{"formula": "a shorted capacitor of tetragonal (P4mm) PbTiO3 (001) between RuO2-ended SrRuO3(001) electrodes", "case": "25 cation planes thick, ending in PbO, cubic perovskite SrRuO3 strained to fit the film, abrupt single-domain model, planes counted from the interface that the polarization points away from", "xc": "r2SCAN+rVV10", "remark": "not checked against measurements", "out-of-plane polar cation–anion displacement in cation layer 13 [Å]": 0.37, "out-of-plane polar cation–anion displacement in cation layer 14 [Å]": 0.28, "out-of-plane polar cation–anion displacement in cation layer 15 [Å]": 0.37, "out-of-plane polar cation–anion displacement in cation layer 16 [Å]": 0.28, "out-of-plane polar cation–anion displacement in cation layer 17 [Å]": 0.37, "out-of-plane polar cation–anion displacement in cation layer 18 [Å]": 0.29}
{"formula": "tetragonal BaTiO₃(001) film (space group P4mm) between two short-circuited RuO₂-terminated SrRuO₃(001) electrodes", "case": "17 cation planes thick, ending in BaO, cubic perovskite SrRuO3 strained to fit the film, abrupt single-domain model, with Ca in place of all the outermost cations at its top interface, polarized toward the top interface, planes counted from the interface that the polarization points away from", "xc": "r2SCAN+rVV10", "remark": "not checked against measurements", "out-of-plane polar cation–anion displacement in cation layer 13 [Å]": 0.08, "out-of-plane polar cation–anion displacement in cation layer 14 [Å]": 0.09, "out-of-plane polar cation–anion displacement in cation layer 15 [Å]": 0.09, "out-of-plane polar cation–anion displacement in cation layer 16 [Å]": 0.04, "out-of-plane polar cation–anion displacement in cation layer 17 [Å]": 0.08}
{"formula": "a shorted capacitor of tetragonal (P4mm) PbTiO3 (001) between Pt(001) electrodes", "case": "17 cation planes thick, ending in TiO2, fcc Pt strained to fit the film, abrupt single-domain model, with Hf in place of all the outermost cations at its top interface, polarized toward the top interface, planes counted from the interface that the polarization points away from", "xc": "r2SCAN+rVV10", "remark": "not checked against measurements", "out-of-plane polar cation–anion displacement in cation layer 13 [Å]": 0.38, "out-of-plane polar cation–anion displacement in cation layer 14 [Å]": 0.54, "out-of-plane polar cation–anion displacement in cation layer 15 [Å]": 0.38, "out-of-plane polar cation–anion displacement in cation layer 16 [Å]": 0.53, "out-of-plane polar cation–anion displacement in cation layer 17 [Å]": 0.66}
{"formula": "tetragonal (P4mm) BaTiO₃(001) sandwiched between short-circuited Pt(001) electrodes", "case": "17 cation planes thick, ending in BaO, at -1% biaxial strain, fcc Pt strained to fit the film, abrupt single-domain model, planes counted from the interface that the polarization points away from", "xc": "r2SCAN+rVV10", "remark": "not checked against measurements", "out-of-plane polar cation–anion displacement in cation layer 13 [Å]": 0.18, "out-of-plane polar cation–anion displacement in cation layer 14 [Å]": 0.18, "out-of-plane polar cation–anion displacement in cation layer 15 [Å]": 0.19, "out-of-plane polar cation–anion displacement in cation layer 16 [Å]": 0.17, "out-of-plane polar cation–anion displacement in cation layer 17 [Å]": 0.23}